Calculated properties

Within r²SCAN+U, Mn3Ni2O8 (C2/m, No. 12) is found to have a mean phonon frequency ⟨ω⟩ for Ni atoms of 221 cm^-1, a mean phonon frequency ⟨ω⟩ for Mn atoms of 347 cm^-1 and a mean phonon frequency ⟨ω⟩ for O atoms of 494 cm^-1.
Within r²SCAN+U, CoZnTeO6 (P-31c, No. 163) (T/K = 300) is found to have a cutoff frequency for 50% of the phonon heat transport of 70 cm^-1 and a cutoff frequency for 90% of the phonon heat transport of 208 cm^-1.
Within HSE06 + SOC, holes in Ba2Bi2S5 (C2/m) is found to have a Seebeck coefficient α for a doping density of 1e+18/cm³ at 300 K of 509 μV/K, a Seebeck coefficient α for a doping density of 1e+19/cm³ at 300 K of 312 μV/K, a Seebeck coefficient α for a doping density of 1e+20/cm³ at 300 K of 128 μV/K and a Seebeck coefficient α for a doping density of 1e+21/cm³ at 300 K of 76 μV/K.
FeYSr2O5 (Cmc21, No. 36) (T/K = 300) was studied in r²SCAN+U, where its κ_L along a in a single 100 nm grain equals 4.5 W/(m K), its κ_L ∥ b (within one 100 nm grain) equals 2.2 W/(m K) and its intragrain lattice thermal conductivity along c for a grain size of 100 nm equals 1.9 W/(m K).
Within HSE06, InAsS3 (Cmc21, No. 36) is found to have a high-frequency dielectric constant of 8.61, a refractive index (RI) of 2.93, a linear birefringence of 0.823, a normal-incidence reflectance below the band gap of 0.242 and an electronic polarizability α_e of 18.7 Å³ per formula unit.
Fe12SrO19 (P63/mmc, No. 194) was studied in r²SCAN+U and HSE06, where its wavenumber of the highest-lying longitudinal polar phonon equals 716 cm^-1.
Ba2CaFeO6 (Fm-3m) (at 600 K) was studied in r²SCAN+U, where its median mean free path (MFP) of heat-conducting phonons equals 27 nm, its median group velocity of heat-carrying phonons equals 2.9 km/s and its median relaxation time τ of the heat carriers equals 9.7 ps.
Within r²SCAN+rVV10, TlK2RbI4 (P2/m, No. 10) is found to have a square root of the a-axis mean-square displacement of Tl at 298 K of 0.196 angstrom, a r.m.s. amplitude of vibration of thallium parallel to the b axis at 298 K of 0.192 angstrom, a root-mean-square displacement of thallium along the c axis at 298 K of 0.196 angstrom, a square root of the a-axis mean-square displacement of I at 298 K of 0.189 angstrom, a r.m.s. amplitude of vibration of iodine parallel to the b axis at 298 K of 0.180 angstrom and a root-mean-square displacement of iodine along the c axis at 298 K of 0.189 angstrom.
Within r²SCAN+U, FeAlO5P (P21/c, No. 14) is found to have a maximum phonon frequency of 1217 cm^-1, a maximum ω_LO(Γ) of 1215 cm^-1, a phonon band center of 492 cm^-1, a Debye temperature θ_D from the average phonon frequency of 945 K, a width of the largest phonon bandgap of 93 cm^-1 and a ZPE of 91.6 meV per atom.
Within r²SCAN, GeO2 (Cc, No. 9) is found to have a Kurtz–Perry effective second-harmonic generation coefficient d_KP of 1.31 pm/V, a largest second-harmonic generation d coefficient for all-parallel polarisations of 1.96 pm/V and a Miller δ of 0.313 pm/V.
Within HSE06 + SOC, holes in Ag2Zn2TeO6 (C2/m) is found to have a Seebeck coefficient α for a doping density of 1e+18/cm³ at 600 K of 693 μV/K, a Seebeck coefficient α for a doping density of 1e+19/cm³ at 600 K of 494 μV/K, a Seebeck coefficient α for a doping density of 1e+20/cm³ at 600 K of 298 μV/K and a Seebeck coefficient α for a doping density of 1e+21/cm³ at 600 K of 115 μV/K.
Within r²SCAN, Cr4MnCoS8 (F-43m, No. 216) (T/K = 300) is found to have a frequency ω at which the normalized cumulative κ_L of 100 nm grains reaches 50% of 86 cm^-1 and a frequency ω at which the normalized cumulative κ_L of 100 nm grains reaches 90% of 199 cm^-1.
Within r²SCAN, double perovskite ReBa2LiO6 is found to have a maximum phonon frequency of 812 cm^-1, a phonon band center of 316 cm^-1, a Debye temperature θ_D from the average phonon frequency of 606 K, a width of the largest phonon bandgap of 87 cm^-1, a ZPE of 58.7 meV per atom and a constant-volume specific heat capacity at 298 K of 0.353 J/g·K.
Within r²SCAN, Cu2AuPS4 (I-42m) is found to have a ΔE_hull of 59 meV per atom, a cohesive energy (E_coh) of 3.55 eV atom⁻¹, a ρ_calc of 5.49 g cm⁻³ and a ΔE_f with SOC of -0.242 eV atom⁻¹.
Negative charge carriers (e⁻) in PtHfGe (Pnma, No. 62) was studied in HSE06 + SOC, where its peak thermoelectric power factor per relaxation time at 300 K equals 4.6 ×10¹⁰ W/(m K² s), its peak thermoelectric power factor per relaxation time at 600 K equals 12 ×10¹⁰ W/(m K² s) and its peak thermoelectric power factor per relaxation time at 900 K equals 20 ×10¹⁰ W/(m K² s).
B3AsO6 (C2) was studied in r²SCAN (remark: signs depend on the cell's orientation), where its piezoelectric coefficient d14 equals 14.6 pC/N, its piezoelectric coefficient d16 equals -6.5 pC/N, its piezoelectric coefficient d21 equals 2.2 pC/N, its piezoelectric coefficient d22 equals -10.3 pC/N, its piezoelectric coefficient d23 equals -1.0 pC/N and its piezoelectric coefficient d25 equals 3.8 pC/N.
Ba3Tm4O9 (R32) was studied in r²SCAN, where its mean phonon frequency ⟨ω⟩ for Ba atoms equals 92 cm^-1, its mean phonon frequency ⟨ω⟩ for Tm atoms equals 150 cm^-1 and its mean phonon frequency ⟨ω⟩ for O atoms equals 356 cm^-1.
Within r²SCAN, ZnBa3O4 (R-3c, No. 167) is found to have an averaged LO-phonon energy E_LO of 46 meV.
Within r²SCAN, RuSrBa2O6 (I4/m, No. 87) (T/K = 300) is found to have an a-axis lattice thermal conductivity of 1.2 W/(m K), a lattice thermal conductivity κ_l in the b direction of 1.2 W/(m K) and a lattice part of the thermal conductivity along c of 1.2 W/(m K).
Within HSE06 + SOC, electrons in Sr2TiO4 (P21/c) is found to have a Seebeck coefficient α for a doping density of 1e+18/cm³ at 600 K of -548 μV/K, a Seebeck coefficient α for a doping density of 1e+19/cm³ at 600 K of -351 μV/K, a Seebeck coefficient α for a doping density of 1e+20/cm³ at 600 K of -166 μV/K and a Seebeck coefficient α for a doping density of 1e+21/cm³ at 600 K of -72 μV/K.
Within r²SCAN, AgLaSrSi3 (Fmmm, No. 69) is found to have an electron–phonon mass-enhancement parameter λ of 0.57, a partial λ of the lowest three phonon branches relative to λ_tot of 6 %, a SC transition temperature (Tc) of 2.3 K, an anisotropic T_c of 2.9 K, a Tc (McMillan) of 2.6 K and an Allen-Dynes superconducting critical temperature of 2.6 K.
MgCa2N2 (P21/c, No. 14) was studied in r²SCAN (remark: without LO-TO splitting), where its highest phonon wavenumber at q = 0 (without LO–TO splitting) equals 533 cm^-1.
Electrons in Sn(NH2)2F2 (C2/m) was studied in r²SCAN + SOC, where its Seebeck coefficient α for a doping density of 1e+18/cm³ at 900 K equals -528 μV/K, its Seebeck coefficient α for a doping density of 1e+19/cm³ at 900 K equals -332 μV/K and its Seebeck coefficient α for a doping density of 1e+20/cm³ at 900 K equals -151 μV/K.
Within r²SCAN, CuBa2Si2O7 (P-421m, No. 113) is found to have a root-mean-square displacement of barium along the c axis at 298 K of 0.092 angstrom, a u_rms,⊥c(Ba, 298 K) of 0.090 angstrom, a root-mean-square displacement of copper along the c axis at 298 K of 0.111 angstrom, a u_rms,⊥c(Cu, 298 K) of 0.074 angstrom, a root-mean-square displacement of silicon along the c axis at 298 K of 0.074 angstrom and a u_rms,⊥c(Si, 298 K) of 0.073 angstrom.